We ran r2SCAN+rVV10 shifted to the HSE06 gap on YPSe<sub>3</sub>S (P-1) and found that its refractive index at long wavelengths is 2.47, its electronic permittivity is 6.10, its refractive index at 589 nm is 2.64, its birefringence at long wavelengths is 0.180, its birefringence at 589 nm is 0.231 and its onset of direct absorption at 1 per μm is 2.61 eV.